According to PBEsol, Ge1 O8 Zr3 (space group R-3m) has a ρ_calc of 6.300 g/cm^3, an average nearest-neighbour interatomic distance of 2.119 Å, a cell length a of 3.546 Å, a length of lattice vector c of 34.44 Å and a mean Ge-site bond distance (CN = 8) of 2.095 Å.
According to PBE, Cd2TeS (space group P4/mmm) has a ρ_calc of 6.387 g/cm^3, an average nearest-neighbour interatomic distance of 2.923 Å, a cell length a of 4.133 Å, a length of lattice vector c of 5.851 Å and a mean Cd-site bond distance (CN = 6) of 2.924 Å.
At the PBEsol level, Al1 Ga3 P4 (space group P-43m) (+1.2% (001) biaxial strain) shows a ρ_calc of 3.656 g/cm^3, an average nearest-neighbour interatomic distance of 2.367 Å, a shortest P nearest-neighbour distance of 2.366 Å, a longest P bond length in the first coordination shell of 2.371 Å and a strain along the (001) plane normal of -1.124 %.
According to PBEsol, MnFeIn4O8 (space group F-43m) (+1% biaxial strain in the (001) plane) (remark: not the ground state) has a ρ_calc of 6.334 g/cm^3, an average nearest-neighbour interatomic distance of 2.084 Å, a shortest Fe nearest-neighbour distance of 2.028 Å, a longest Fe bond length in the first coordination shell of 2.028 Å and a strain along the (001) plane normal of -1.227 %.
At the PBE level, C1 O2 (space group P42/mnm) shows a ρ_calc of 2.370 g/cm^3, an average nearest-neighbour interatomic distance of 1.469 Å, a cell length a of 5.359 Å, a length of lattice vector c of 2.148 Å and a mean C-site bond distance (CN = 6) of 1.695 Å. Experimentally, C1 O2 (solid, Pa-3) has a density of 1.6 g/cm³ (solid C1 O2, low temperature).
At the PBEsol level, MnRh (space group Pm-3m) (+1% biaxial strain in the (001) plane) shows a ρ_calc of 9.747 g/cm^3, an average nearest-neighbour interatomic distance of 2.595 Å, a shortest Rh nearest-neighbour distance of 2.595 Å, a longest Rh bond length in the first coordination shell of 2.595 Å and a strain along the (001) plane normal of -1.138 %.
According to r2SCAN, MnO2 (space group I4/m) (spins alternating (001) planes) has a ρ_calc of 4.295 g/cm^3 and an average nearest-neighbour interatomic distance of 1.881 Å. As measured, MnO2 (α, I4/m) has a density of 4.21 g/cm³.
At the PBEsol level, H1 Li1 (space group P63/mmc) shows a ρ_calc of 0.724 g/cm^3. In experiments on H1 Li1 (Fm-3m), the density is 0.78 g/cm³ (288 to 293 K).
According to PBEsol, Al1 In4 P1 Sb4 (space group P4mm) has a ρ_calc of 6.461 g/cm^3, an average nearest-neighbour interatomic distance of 2.869 Å, a cell length a of 3.948 Å, a length of lattice vector c of 16.56 Å and a mean P-site bond distance (CN = 5) of 2.758 Å.
At the LDA level, Bi3 In1 N4 (space group Pm-3m) shows a ρ_calc of 10.79 g/cm^3, an average nearest-neighbour interatomic distance of 2.485 Å, a cell length a of 4.969 Å and a mean Bi-site bond distance (CN = 6) of 2.485 Å.
At the r2SCAN level, YLaAl2O6 (space group P21/c) shows a ρ_calc of 4.739 g/cm^3, an average nearest-neighbour interatomic distance of 1.851 Å, a cell length a of 5.271 Å, a unit-cell parameter b of 5.375 Å, a length of lattice vector c of 10.57 Å and a cell angle beta (conventional cell) of 117.9 degrees.
According to PBEsol, Se4 Sn5 Te1 (space group C2/m) has a ρ_calc of 6.355 g/cm^3, an average nearest-neighbour interatomic distance of 2.962 Å, a cell length a of 14.08 Å, a unit-cell parameter b of 4.250 Å, a length of lattice vector c of 10.40 Å and a cell angle beta (conventional cell) of 119.5 degrees.